Computed values

* MgLaNiAl (space group No. 36): HISS+SOC D(E) averaged from about 0.2 eV below to about 0.2 eV above EF 0.285 states/eV per atom